Computed values

the reaction Si3H8* → SiH3SiH2SiH2* + H* on Si-terminated tetragonal WSi2(112) precovered with 12.9 O per nm², 1.24 nm² cell; harmonic transition-state theory on optB88-vdW//rev-vdW-DF2 (remark: the same calculation in rev-vdW-DF2 missed its lab check on clean surfaces' barriers; the surface itself rearranges; may include a further rebuilding of the surface); log10 of the backward rate constant in s⁻¹ (300 °C, per site at unit coverages): 0.1; log10 of the reaction probability per collision from the gas (300 °C, if the layer doesn't block it): -8.3
Si2H6(ad) → SiH3SiH2(ad) + H(ad) on Co/Si-terminated CoSi(100) precovered with CO at 3.4 × 10¹⁴ cm⁻², surface cell area 1.17 nm²; harmonic transition-state theory on r2SCAN+rVV10//rev-vdW-DF2 (remark: the same calculation in rev-vdW-DF2 missed its lab check on clean surfaces' barriers; no saddle was found on the path; the slab's lower magnetic state isn't used); log10 of the backward rate constant in s⁻¹ (300 °C, per site at unit coverages): 7.7; log10 of the reaction probability per collision from the gas (300 °C, if the layer doesn't block it): 0.0
the reaction SiI2N(C(CH3)(NCH(CH3)2))(CH(CH3)2)* → iPr-amd* + SiI2* on Co/Si-terminated CoSi2(110), iPr-amd: N,N'-diisopropylacetamidinate; harmonic transition-state theory on r2SCAN+rVV10//rev-vdW-DF2 (remark: the same calculation in rev-vdW-DF2 missed its lab check on barriers; an adsorbate has partly split; further bonds break past the saddle); log10 of the backward rate constant in s⁻¹ (300 °C, per site at unit coverages): 2.2
dissociation of adsorbed SiH2I2 into adsorbed SiH2I and I on the Si/Ti-terminated Ti5Si3(0001) surface; harmonic transition-state theory on r2SCAN+rVV10//rev-vdW-DF2 (remark: the same calculation in rev-vdW-DF2 missed its lab check on barriers; run without spin, with rev-vdW-DF2's change with spin added; the program warned about an electronic state; it probably has a faster way to split); log10 of the backward rate constant in s⁻¹ (300 °C, per site at unit coverages): -6.9; log10 of the reaction probability per collision from the gas (300 °C): 0.0
elementary step SiH3Cl* → SiH2Cl* + H* on NbSi2(10-12) (Si termination) with N(CH3)2 pre-adsorbed at 3.9 per nm², surface cell area 1.53 nm²; harmonic transition-state theory on r2SCAN+rVV10//rev-vdW-DF2 (remark: the same calculation in rev-vdW-DF2 missed its lab check on clean surfaces' barriers; the layer rearranges into a higher form than its reference, and a lower one may exist); log10 of the backward rate constant in s⁻¹ (300 °C, per site at unit coverages): 3.4
reaction AlCpI* → AlI* + (Cp)* on Al-terminated NiAl(100); harmonic transition-state theory on r2SCAN+rVV10//rev-vdW-DF2 (remark: the same calculation in rev-vdW-DF2 missed its lab check on barriers; the barrier may be far too high, as the path may not begin at the reactant's lowest pose; further bonds break past the saddle); log10 of the backward rate constant in s⁻¹ (300 °C, per site at unit coverages): -0.3
the reaction Al(N(CH3)2)2(Cp)* → Al(N(CH3)2)2* + (Cp)* on Al/Ru-terminated RuAl(110); harmonic transition-state theory on r2SCAN+rVV10//rev-vdW-DF2 (remark: the same calculation in rev-vdW-DF2 missed its lab check on barriers; the slab's lower magnetic state isn't used); log10 of the backward rate constant in s⁻¹ (300 °C, per site at unit coverages): 7.2; log10 of the reaction probability per collision from the gas (300 °C): 0.0
elementary step Mo(NH)(PF3)4* → Mo(NH)(PF3)3* + PF3* on the Mo/N termination of β-Mo2N(001); harmonic transition-state theory on RPBE//rev-vdW-DF2 (remark: further bonds break past the saddle); log10 of the backward rate constant in s⁻¹ (300 °C, per site at unit coverages): 2.7
the reaction O3* → O2* + O* on Ir(211) precovered with 9.1 O per nm², 1.09 nm² cell; harmonic transition-state theory on optB88-vdW//rev-vdW-DF2 (remark: the same calculation in rev-vdW-DF2 missed its lab check on clean surfaces' barriers; the layer rearranges into a higher form than its reference, and a lower one may exist; the layer has a lower arrangement that the search missed; the search may have missed a lower arrangement of the layer; no saddle, as the path falls straight to the products); log10 of the backward rate constant in s⁻¹ (300 °C, per site at unit coverages): -9.7
dissociation of adsorbed cyclo[CH(SiI3)CHCHCHCH] into adsorbed Cp and adsorbed SiI3 on Ni/Si-terminated NiSi(010), with axes b < a < c; harmonic transition-state theory on rev-vdW-DF2 (remark: this method missed its lab check on barriers; an adsorbate has partly split); log10 of the backward rate constant in s⁻¹ (300 °C, per site at unit coverages): -5.6
CCCC* → CCC* + C* on Al/Co-terminated CoAl(110); harmonic transition-state theory on r2SCAN+rVV10//rev-vdW-DF2 (remark: the same calculation in rev-vdW-DF2 missed its lab check on barriers; the energy of spin polarization is rev-vdW-DF2's; the program warned about an electronic state; the slab's lower magnetic state isn't used); log10 of the backward rate constant in s⁻¹ (300 °C, per site at unit coverages): -1.7
surface reaction SiHCl3* → SiHCl2* + Cl* on the silicon-terminated (111) face of C54-phase TiSi2 at an initial N(CH3)2 coverage of 3.7 per nm², surface cell area 1.36 nm²; harmonic transition-state theory on optB88-vdW//rev-vdW-DF2 (remark: the same calculation in rev-vdW-DF2 missed its lab check on clean surfaces' barriers; the layer rearranges into a higher form than its reference, and a lower one may exist; the barrier may be too high, as the path starts above the reactants' lowest state; the surface itself rearranges; only an estimate, as no saddle converged); log10 of the backward rate constant in s⁻¹ (300 °C, per site at unit coverages): -0.9
dissociation of adsorbed Si3H8 into adsorbed SiH3SiH2 and SiH3 on the Si-terminated (112) surface of tetragonal MoSi2 carrying 5.6 I atoms per nm², surface cell area 1.24 nm²; harmonic transition-state theory on optB88-vdW//rev-vdW-DF2 (remark: the same calculation in rev-vdW-DF2 missed its lab check on clean surfaces' barriers; the surface itself rearranges; the layer rearranges into a higher form than its reference, and a lower one may exist; the barrier may be far too high, as the path may not begin at the reactant's lowest pose; the search may have missed a lower arrangement of the layer; only an estimate, as no saddle converged); log10 of the backward rate constant in s⁻¹ (300 °C, per site at unit coverages): -7.6
reaction Si3H8* → SiH3SiH2SiH2* + H* on Si-terminated MnP-type RhSi(011) (axes b < a < c) precovered with 4.4 CH2CHCH2 per nm², surface cell area 1.58 nm²; harmonic transition-state theory on optB88-vdW//rev-vdW-DF2 (remark: the same calculation in rev-vdW-DF2 missed its lab check on clean surfaces' barriers; a bond is so stretched that an adsorbate may be little more than its pieces; the layer rearranges into a higher form than its reference, and a lower one may exist); log10 of the backward rate constant in s⁻¹ (300 °C, per site at unit coverages): -8.1
bond-breaking step N2O* → NO* + nitrogen adatom on molybdenum (110) with a preadsorbed CO density of 10.7 nm⁻², surface cell area 1.12 nm²; harmonic transition-state theory on r2SCAN+rVV10//rev-vdW-DF2 (remark: the same calculation in rev-vdW-DF2 missed its lab check on clean surfaces' barriers; the barrier may be too high, as the path starts above the reactants' lowest state); log10 of the backward rate constant in s⁻¹ (300 °C, per site at unit coverages): -8.1
reaction C6H6* → cyclo[CCHCHCHCHCH]* + H* on Ru/Si-terminated CsCl-type RuSi(110) precovered with 14.4 Si per nm², surface cell area 0.97 nm²; harmonic transition-state theory on RPBE//rev-vdW-DF2 (remark: the surface itself rearranges); log10 of the backward rate constant in s⁻¹ (300 °C, per site at unit coverages): -0.6
the reaction SiBr2I2* → SiBrI2* + Br* on Si-terminated HfSi(210) (axes b < c < a); harmonic transition-state theory on rev-vdW-DF2 (remark: this method missed its lab check on barriers; it probably has a faster way to split); log10 of the backward rate constant in s⁻¹ (300 °C, per site at unit coverages): 7.1; log10 of the reaction probability per collision from the gas (300 °C): 0.0
elementary step CNH* → CN* + H* on the Si-precovered (15.3 per nm²) Si-terminated IrSi(011) surface, axes b < a < c, surface cell area 1.57 nm²; harmonic transition-state theory on RPBE//rev-vdW-DF2 (remark: the surface itself rearranges; the barrier may be far too high, as the path may not begin at the reactant's lowest pose; the layer is metastable); log10 of the backward rate constant in s⁻¹ (300 °C, per site at unit coverages): -0.7
Al(CH3)3_ad → Al(CH3)2_ad + CH3_ad on I-precovered Al3Ta(110) (Al-term., 5.7 I_ad/nm²), surface cell area 1.4 nm²; harmonic transition-state theory on optB88-vdW//rev-vdW-DF2 (remark: the same calculation in rev-vdW-DF2 missed its lab check on clean surfaces' barriers; an adsorbed state may be short-lived; the layer rearranges into a higher form than its reference, and a lower one may exist; only an estimate, as no saddle converged); log10 of the backward rate constant in s⁻¹ (300 °C, per site at unit coverages): 7.1
the reaction Al(CH3CH(CH2)CH3)2(Cp)* → Al(CH3CH(CH2)CH3)2* + (Cp)* on Al-terminated Ni2Al3(10-11); harmonic transition-state theory on rev-vdW-DF2 (remark: this method missed its lab check on barriers); log10 of the backward rate constant in s⁻¹ (300 °C, per site at unit coverages): 4.9; log10 of the reaction probability per collision from the gas (300 °C): 0.0
reaction H2* → 2 H* on Si-terminated PtSi(011) (axes b < a < c) precovered with 15.8 Si per nm², surface cell area 1.58 nm²; harmonic transition-state theory on optB88-vdW//rev-vdW-DF2 (remark: the same calculation in rev-vdW-DF2 missed its lab check on clean surfaces' barriers; the surface itself rearranges; the layer rearranges into a lower form than its reference; an adsorbed state may be short-lived; the search may have missed a lower arrangement of the layer); log10 of the backward rate constant in s⁻¹ (300 °C, per site at unit coverages): -5.1
reaction Co(EtCp)2* + O* → Co(cyclo[C(CHCH3)CHCHCHCH])(EtCp)* + OH* on Co(0001); harmonic transition-state theory on optB88-vdW//rev-vdW-DF2 (remark: the same calculation in rev-vdW-DF2 missed its lab check on barriers; an adsorbate's ring lies on the surface, and has nearly left its metal; no saddle, and the path may rise further); log10 of the backward rate constant in s⁻¹ (300 °C, per site at unit coverages): 0.2
reaction H2* → 2 H* on Si-terminated Mo3Si(110) precovered with 17.7 H per nm², surface cell area 1.35 nm²; harmonic transition-state theory on RPBE//rev-vdW-DF2 (remark: the layer rearranges into a higher form than its reference, and a lower one may exist; an adsorbed state may be short-lived; the search may have missed a lower arrangement of the layer); log10 of the backward rate constant in s⁻¹ (300 °C, per site at unit coverages): 11.0
reaction Hf(CH3)2Cp2* + H* → Hf(CH3)2(Cp)* + CpH* on Hf/N-terminated HfN(100); harmonic transition-state theory on optB88-vdW//rev-vdW-DF2 (remark: the same calculation in rev-vdW-DF2 missed its lab check on barriers; the saddle is only one stage's, and another may be higher; DFT didn't follow the whole path); log10 of the backward rate constant in s⁻¹ (300 °C, per site at unit coverages): -9.2
CH2CHCHC* → CHCHCHC* + H* step on a θ-CuAl2(101) slab with mixed Al/Cu termination; harmonic transition-state theory on r2SCAN+rVV10//rev-vdW-DF2 (remark: the same calculation in rev-vdW-DF2 missed its lab check on barriers); log10 of the backward rate constant in s⁻¹ (300 °C, per site at unit coverages): 5.8
reaction Ru(PhEt)(chd)* → Ru(cyclo[C(CHCH3)CHCHCHCHCH])(chd)* + H* on Ru(10-11), PhEt: ethylbenzene, chd: 1,3-cyclohexadiene; harmonic transition-state theory on optB88-vdW//rev-vdW-DF2 (remark: the same calculation in rev-vdW-DF2 missed its lab check on barriers; an adsorbate's ring lies on the surface, and has nearly left its metal); log10 of the backward rate constant in s⁻¹ (300 °C, per site at unit coverages): -20.3
reaction Rh(MeCp)(chd)* → Rh(cyclo[C(CH2)CHCHCHCH])(chd)* + H* on Rh(100), chd: 1,3-cyclohexadiene; harmonic transition-state theory on RPBE//rev-vdW-DF2 (remark: an adsorbate's ring lies on the surface, and has nearly left its metal); log10 of the backward rate constant in s⁻¹ (300 °C, per site at unit coverages): -6.5
elementary step SiHCl3(ads) → SiHCl2(ads) + Cl(ads) on CH2CHCH2-precovered (2.9 nm⁻²) δ-Ni2Si(100) with Ni termination, indexed in the b < a < c setting, surface cell area 1.05 nm²; harmonic transition-state theory on rev-vdW-DF2 (remark: this method missed its lab check on clean surfaces' barriers; the barrier may be too high, as the path starts above the reactants' lowest state; the layer rearranges into a higher form than its reference, and a lower one may exist); log10 of the backward rate constant in s⁻¹ (300 °C, per site at unit coverages): 3.6; log10 of the reaction probability per collision from the gas (300 °C, if the layer doesn't block it): -2.3
the reaction CH2C(O)CHCCH* → CH2CCHCCH* + O* on Al/Ir-terminated IrAl(110) precovered with 11.7 Al per nm², 1.02 nm² cell; harmonic transition-state theory on optB88-vdW//rev-vdW-DF2 (remark: the same calculation in rev-vdW-DF2 missed its lab check on clean surfaces' barriers; the surface itself rearranges; an adsorbed state may be short-lived); log10 of the backward rate constant in s⁻¹ (300 °C, per site at unit coverages): -5.3
Mo(OH)Cl4* dissociation to MoCl4* + OH* on Mo5Si3(110)-Si; harmonic transition-state theory on optB88-vdW//rev-vdW-DF2 (remark: the same calculation in rev-vdW-DF2 missed its lab check on barriers; a bond is so stretched that an adsorbate may be little more than its pieces); log10 of the backward rate constant in s⁻¹ (300 °C, per site at unit coverages): 6.3
the reaction H2* + Cl* → HCl* + H* on Al/Rh-terminated RhAl(110) precovered with 6.9 Cl per nm², 1.01 nm² cell; harmonic transition-state theory on RPBE//rev-vdW-DF2 (remark: an adsorbed state may be short-lived); log10 of the backward rate constant in s⁻¹ (300 °C, per site at unit coverages): 8.8
reaction Ti(N(CH3)2)3(NH3)(Cp)* → Ti(N(CH3)2)3(Cp)* + NH3* on N/Ti-terminated TiN(100); harmonic transition-state theory on RPBE//rev-vdW-DF2 (remark: only an estimate, as no saddle converged); log10 of the backward rate constant in s⁻¹ (300 °C, per site at unit coverages): 5.6